We ran r2SCAN on Hf$_{\mathrm{Si}}$ in beta-silicon nitride (charge 0, atom: N with 2 Si at 1.71 Å and 1 Hf at 2.00 Å, 2.0 Å from the defect) and found that its N Bader charge q (ground state) is -2.12 e and its Δq$_{Bader}$(N) relative to the pristine bulk is 0.19 e.